Simulation summary

Formula, Space group, System, Method, Remark, Result, experimental value
IrSn2, Cmce, (201) surface, DFT-r2SCAN, -, specific surface energy 1.05 J m-2, -
hexagonal HfTi2SbN2, "P6_3/mmc, no. 194", (10-12) surface plane, DFT-r2SCAN, -, work function φ 3.34 eV, -
rhombohedral CsLi2Sb, "R-3m, no. 166", -, r2SCAN+rVV10, -, bulk elastic modulus 10 GPa, -
orthorhombic Mo2NiB2, -, -, DFT-r2SCAN, -, mass per unit volume 8.85 g cm⁻³; decomposition energy ΔE_d (compound minus competing phases) -24 meV atom⁻¹; E_coh 6.14 eV/atom; density of states at the Fermi energy 0.35 per eV per atom, density = 8.4 g/cm³
monoclinic NiTi2Te4, "P2/c, no. 13", "(100) surface plane, slab: large", DFT-r2SCAN, -, adsorption energy E_ads of H at the r2SCAN level 0.48 eV; adsorption energy of OH calculated with the r²SCAN functional 0.38 eV; r²SCAN adsorption energy difference ΔE_H − ΔE_OH 0.10 eV, -
orthorhombic CsSc7Ir6Pt2Al3Te2, "Pmmm, no. 47", -, DFT-r2SCAN, -, magnetic moment 0.00 μ_B/atom, -
tetragonal W7Mo4Tc2Pb, "P4/nmm, no. 129", -, r2SCAN+rVV10, -, formation energy from the elements 0.03 eV/atom, -
cubic Ba8HfIr4Ta3O24, "Pm-3m, no. 221", -, DFT-r2SCAN, -, maximum local magnetic moment 0.15 Bohr magnetons; volume magnetization μ_0M 0.02 T; spin polarization ratio at the Fermi energy (absolute value) 71 %; magnetic energy difference ΔE = E_other − E_FM (lowest-energy other order) 6 meV per magnetic atom, -
Y2ZnTe4, Pnma, -, DFT-HSE06, -, calculated VBM–CBM gap 1.72 eV, -
cubic CsPaO3, "Pm-3m, no. 221", -, DFT-r2SCAN, -, bulk elastic modulus 142 GPa, -
trigonal Ni9RuCu2, "P-3m1, no. 164", -, DFT-r2SCAN, -, V/N 11.0 Å^3/atom, -
triclinic Be13Al2Si13P28, "P1, no. 1", -, LAK, -, formation energy from the elements -0.45 eV/atom, -
rhombohedral ScCo16Si15, "R3, no. 146", -, DFT-r2SCAN, -, bulk elastic modulus 229 GPa, -
Ni3Ge2Sb, P6/mmm, -, DFT (LDA), -, V/N 14.3 Å^3/atom, -
Cu2MnAl Heusler alloy, "Fm-3m, no. 225", face: (1 0 0), "a learned potential, on slabs that it relaxed and DFT didn't", -, "⟨γ⟩_Wulff (MLIP-relaxed slabs, not DFT-relaxed) 1.76 J m-2; fractional contribution of the dominant facet family to the Wulff surface area, using MLFF-relaxed rather than DFT-relaxed slabs 64 %; flatness of the Wulff construction from slabs optimized with a machine-learned interatomic potential and not with DFT 1; elongation of the Wulff construction from slabs optimized with a machine learning interatomic potential but not with DFT 1; ECS sphericity from MLFF-relaxed slabs without DFT relaxation 0.96; A({100})/A_total in the Wulff construction (slabs relaxed by MLIP only, not DFT) 6 %", -
Hf4ZrN4, I4/m, (001) surface, DFT-r2SCAN, -, work function φ 2.58 eV, -
YAg3Te3, R-3, -, r2SCAN+rVV10, -, ionisation energy of a hydrogen-like donor 11.2 meV; donor Bohr radius 37.1 Å; static dielectric constant for point-charge screening 17.1, -
tetragonal Ac2SbN, "P4/nmm, no. 129", -, r2SCAN+rVV10, -, magnetic moment 0.00 μ_B/atom, -
cubic La2Ce2O7, "Fd-3m, no. 227", -, "r2SCAN, of the electrons alone, at long wavelengths", -, optical refractive index 2.234; birefringence 0.000, -
orthorhombic AlSi2C2N, "Cmc2_1, no. 36", -, "r2SCAN, without spin-orbit coupling, at 300 K", -, "electron density-of-states effective mass 0.64 m₀; m*_DOS,h 1.46 m₀", -
trigonal MnFeCo3Si, "P3m1, no. 156", -, DFT-r2SCAN, -, mass per unit volume 7.86 g cm⁻³; decomposition energy ΔE_d (compound minus competing phases) 28 meV atom⁻¹; E_coh 4.83 eV/atom; density of states at the Fermi energy 0.22 per eV per atom, -
monoclinic Hf4Ti2C2N3, "C2/m, no. 12", (131) surface plane, DFT-PBEsol, -, specific surface energy 1.85 J m-2, -
NbVO5, Pnma, -, DD-r2SCANH with spin-orbit coupling, -, "smallest vertical gap relative to the band gap E_g, both from DD-r2SCANH 0.16 eV", -
orthorhombic W8Fe2Al, "Cmmm, no. 65", -, DFT-r2SCAN, the magnetic order is undecided, magnetic moment 0.00 μ_B/atom, -
Sc5N4, R-3m, (0001) surface, r2SCAN+rVV10, -, work function φ 4.81 eV, -
rhombohedral Y6Si3N10, "R-3c, no. 167", -, DFT-r2SCAN, -, calculated VBM–CBM gap 2.08 eV, -
cubic Sr4Be4Ge19, "I-43m, no. 217", -, DFT-r2SCAN, -, shear modulus μ 48 GPa; modulus of elasticity in tension 117 GPa, -
Th3Pd2Ge4, C2/m, (001) surface, DFT-r2SCAN, -, specific surface energy 1.22 J m-2, -
trigonal IrTe, "P-3m1, no. 164", (0001) surface plane, r2SCAN+D4, -, specific surface energy 0.20 J m-2, -
tetragonal MnSi2, "I4/mmm, no. 139", (110) surface plane, DFT-r2SCAN, -, specific surface energy 1.34 J m-2, -
tetragonal GeSi4As, "I4_1/a, no. 88", -, r2SCAN+D4, -, formation energy from the elements -0.01 eV/atom, -
tetragonal BaIr2P4, "I4/mmm, no. 139", -, DFT-r2SCAN, -, formation energy from the elements -0.80 eV/atom, -